Calculated properties

compound	space group	case	theory	remark	energy of formation [eV]
Au<sub>3</sub>Ag<sub>2</sub>In	Pmmn, no. 59	neutral indium-on-silver antisite defect (InAg), 24-atom host supercell, chemical potentials taken from the elemental phases	r²SCAN	-	0.2
Zr<sub>5</sub>Sn<sub>3</sub>S	P6<sub>3</sub>/mcm, no. 193	neutral sulfur-site vacancy (VS), 36-atom host supercell, chemical potentials taken from the elemental phases	r2SCAN+D3(BJ)	doubtful: it includes the strain energy of another functional's geometry	3.2
Ga7N2P2As3	P1	neutral N-on-P antisite (site 1 of 2), 28-atom cell, from the pure elements	GGA-PBEsol	-	0.5
Cu2CdGeSe4	Pc	neutral Cu-on-Ge antisite, 32-atom cell, from the pure elements	r²SCAN	-	0.9
ordered Cs<sub>0.5</sub>Rb<sub>0.5</sub>S	Imm2, no. 44	neutral cesium-site vacancy (VCs), 32-atom host supercell, chemical potentials taken from the elemental phases	HSE	doubtful: it includes the strain energy of another functional's geometry	3.1
Ta<sub>2</sub>NbMoS<sub>8</sub>	Pmm2, no. 25	neutral sulfur-site vacancy (VS) (next to 1 Nb and 2 Ta), 24-atom host supercell, chemical potentials taken from the elemental phases	SCAN+rVV10	doubtful: it includes the strain energy of another functional's geometry	2.6
ordered W<sub>0.75</sub>Mo<sub>0.25</sub>	C2/m, no. 12	neutral tungsten-site vacancy (VW) (site 3 of 3), Mo-rich limit, 32-atom supercell	HSE	doubtful: it includes the strain energy of another functional's geometry	4.1
Co<sub>3</sub>Pd	P4/mmm, no. 123	neutral cobalt-on-palladium antisite defect (CoPd), Pd-rich limit, 32-atom supercell	GGA-PBEsol	-	-0.1
YSc<sub>6</sub>InN<sub>8</sub>	C2/m, no. 12	neutral nitrogen-site vacancy (VN) (next to 5 Sc and 1 Y), 32-atom host supercell, chemical potentials taken from the elemental phases	GGA-PBEsol	-	3.6
LiSc<sub>2</sub>NbN<sub>4</sub>	Fmm2, no. 42	neutral scandium-on-lithium antisite defect (ScLi), 32-atom host supercell, chemical potentials taken from the elemental phases	AM05	doubtful: it includes the strain energy of another functional's geometry	-3.0
Ba<sub>2</sub>Zn<sub>3</sub>In<sub>2</sub>	C2/m, no. 12	neutral barium-site vacancy (VBa), 28-atom host supercell, chemical potentials taken from the elemental phases	HSE	doubtful: it includes the strain energy of another functional's geometry	2.4
VMo<sub>2</sub>NbS<sub>8</sub>	Cm, no. 8	neutral sulfur-on-molybdenum antisite defect (S<sub>Mo</sub>) (site 1 of 2), 24-atom host supercell, chemical potentials taken from the elemental phases	HSE06+D3(BJ)	doubtful: it includes the strain energy of another functional's geometry	4.7
Sr<sub>2</sub>SnSb<sub>2</sub>	P4/mbm, no. 127	neutral hydrogen interstitial defect (H<sub>i</sub>), 30-atom host supercell, chemical potentials taken from the elemental phases	r²SCAN	doubtful	0.1
Mn<sub>2</sub>FeSi	I4/mmm, no. 139	neutral manganese-on-iron antisite defect (MnFe), 32-atom host supercell, chemical potentials taken from the elemental phases	r²SCAN	doubtful: the cell may not be fully relaxed	0.1
AgCd<sub>2</sub>GaSe<sub>4</sub>	Cm, no. 8	neutral silver-site vacancy (VAg), 32-atom host supercell, chemical potentials taken from the elemental phases	GGA-PBEsol	-	0.7
Cu<sub>5</sub>Ge	C2/m, no. 12	neutral copper-on-germanium antisite defect (CuGe), Cu-rich limit, 36-atom supercell	r2SCAN+D3(BJ)-ATM	doubtful: it includes the strain energy of another functional's geometry	0.1
YSc4In3N8	Pm	neutral Y-on-In antisite (site 2 of 3), 32-atom cell, from the pure elements	vdW-DF3-opt2	doubtful: it includes the strain energy of another functional's geometry	-4.2
InGa<sub>4</sub>AlP<sub>6</sub>	Pmm2, no. 25	neutral gallium-site vacancy (VGa) (site 2 of 4), 24-atom host supercell, chemical potentials taken from the elemental phases	DFT-LDA	doubtful: it includes the strain energy of another functional's geometry	4.5
BaAg<sub>2</sub>SiSTe<sub>3</sub>	P1, no. 1	neutral sulfur-on-silicon antisite defect (SSi), 32-atom host supercell, chemical potentials taken from the elemental phases	r²SCAN	doubtful: it includes the strain energy of another functional's geometry	2.5
MgZn<sub>6</sub>S<sub>7</sub>	R3m, no. 160	neutral zinc-site vacancy (VZn) (site 3 of 6), 42-atom host supercell, chemical potentials taken from the elemental phases	r2SCAN+rVV10	doubtful: it includes the strain energy of another functional's geometry	4.7
NbPdCu<sub>4</sub>	F-43m, no. 216	neutral copper-site vacancy (VCu), 24-atom host supercell, chemical potentials taken from the elemental phases	HSE	doubtful: it includes the strain energy of another functional's geometry	0.6
Na4NiTeO6	P-1	neutral Na vacancy (site 5 of 5), 48-atom cell, from the pure elements	HSE	-	3.6
ordered Sn<sub>0.25</sub>Si<sub>0.25</sub>Ge<sub>0.5</sub>	Amm2, no. 38	neutral germanium-on-tin antisite defect (GeSn) (next to 4 Ge), 32-atom host supercell, chemical potentials taken from the elemental phases	r²SCAN	-	0.0
Pd<sub>6</sub>Cu<sub>2</sub>Ge	P-62m, no. 189	neutral palladium-site vacancy (VPd) (12-fold site), 27-atom host supercell, chemical potentials taken from the elemental phases	GGA-PBEsol	-	1.5